Computed values

Task: estimate the HSE06 ΔSCF on r2SCAN+rVV10 geometries result for a surface Hf atom (bonded to 4 F and 4 O; 2.2 Å below the adsorbate-free surface's top heavy atom; one of 2 alike) beside intact adsorbed benzotriazole on fluorinated (-111) facet of m-HfO2 (θ_F = 18.3 nm⁻²) (θ = 0.76 nm⁻²) (remark: its lab check passed, but had no case like this; the surface is metastable, as it has a lower form; its calibration, in a metal, may not carry over; a bond of the surface opens; less sure for a transition metal in a compound).
Answer: Hf 4f7/2 core-level binding energy (CLBE, from the surface's pre-adsorption vacuum level, aligned to one measured peak) 24.81 eV

Q: What does r2SCAN ΔSCF on r2SCAN+rVV10 geometries give for a Hf atom (bonded to 4 N, and to O of the surface) of intact adsorbed Hf(NEtMe)4 on a-SiO2 with F coverage of 4.1 nm⁻² (θ = 0.69 nm⁻²) (remark: its lab check passed, but had no case like this; one small patch, and a learned potential made the glass; the surface is metastable, as it has a lower form; its calibration, in a metal, may not carry over; less sure for a transition metal in a compound)?
A: The Hf 4f7/2 core-level binding energy (CLBE, from the surface's pre-adsorption vacuum level, aligned to one measured peak) is 21.23 eV.

Task: estimate the PBEsol ΔSCF on r2SCAN+rVV10 geometries result for a Hf atom (in C7H11HfN; bonded to N and 5 C, and to 2 O of the surface) of the adsorbed product of the step O-H* + O-Hf(C5H5)(NMe2)2* → (O)2Hf(C5H5)(NMe2)* + HNMe2 (earlier: HfCp(NMe2)3 binds at O-H and loses NMe2 as HNMe2) on hydroxylated hexagonal La2O3(0001), with 10.0 OH per nm² (coverage 0.83 per nm²) (remark: its lab check passed, but had no case like this; one of several forms of this termination; the surface is metastable, as it has a lower form; its calibration, in a metal, may not carry over; the product may have lower forms; a little less sure, as it converged slowly; less sure for a transition metal in a compound).
Answer: Hf 4f7/2 core-level binding energy (CLBE, from the surface's pre-adsorption vacuum level, aligned to one measured peak) 18.99 eV

Q: What does r2SCAN ΔSCF on r2SCAN+rVV10 geometries give for a Hf atom (in a molecule with no bond to the surface; bonded to 4 N) of intact adsorbed Hf(NMe2)4 on NH2- and NH-covered beta-phase Si3N4(0001) (6.0 and 6.0 per nm², respectively) (θ = 0.67 nm⁻²) (remark: its lab check passed, but had no case like this; its calibration, in a metal, may not carry over; less sure for a transition metal in a compound)?
A: The Hf 4f7/2 core-level binding energy (CLBE, from the surface's pre-adsorption vacuum level, aligned to one measured peak) is 19.61 eV.

Task: estimate the HSE06 ΔSCF on r2SCAN+rVV10 geometries result for a Hf atom (bonded to 4 Br, and to 4 O of the surface) of intact adsorbed HfBr4 on hydroxyl-covered anatase TiO2(001) with a terminal OH density of 4.7 × 10¹⁴ cm⁻² (θ = 0.78 nm⁻²) (remark: its lab check passed, but had no case like this; the real surface's full reconstruction is left out; its calibration, in a metal, may not carry over; less sure for a transition metal in a compound).
Answer: Hf 4f7/2 core-level binding energy (CLBE, from the surface's pre-adsorption vacuum level, aligned to one measured peak) 22.42 eV

Q: What does HSE06 ΔSCF on r2SCAN+rVV10 geometries give for a Hf atom (bonded to 4 O, and to 2 O of the surface) of intact adsorbed Hf(OMe)4 on hydroxylated monoclinic ZrO2(-111), with 4.5 bridging OH per nm² (coverage 0.75 per nm²) (remark: its lab check passed, but had no case like this; its calibration, in a metal, may not carry over; a bond of the surface opens; less sure for a transition metal in a compound)?
A: The Hf 4f7/2 core-level binding energy (CLBE, from the surface's pre-adsorption vacuum level, aligned to one measured peak) is 20.92 eV.

Q: What does RPBE ΔSCF on r2SCAN+rVV10 geometries give for a Hf atom (bonded to 3 N and 5 C) of intact adsorbed HfCp(NMe2)3 on clean NiSi(010) (Pnma setting, b the shortest axis) (θ = 0.44 nm⁻²) (remark: its lab check passed, but had no case like this; the thin slab distorts; the surface is metastable, as it has a lower form; its calibration, in a metal, may not carry over; less sure for a transition metal in a compound)?
A: The BE(Hf 4f7/2) relative to the Fermi edge with single-line experimental calibration is 16.02 eV.

Q: What does PBEsol ΔSCF on r2SCAN+rVV10 geometries give for a Hf atom (bonded to H, 3 N and C, and to 2 Si of the surface) of intact adsorbed HfCp(NMe2)3 on bare C54-TiSi2(001) (coverage 0.64 per nm²) (remark: its lab check passed, but had no case like this; the thin slab distorts; the surface is metastable, as it has a lower form; partly dissociated, with a bond stretched by over 18%; its calibration, in a metal, may not carry over; at best metastable, as a reacted form is lower; less sure for a transition metal in a compound)?
A: The BE(Hf 4f7/2) relative to the Fermi edge with single-line experimental calibration is 15.05 eV.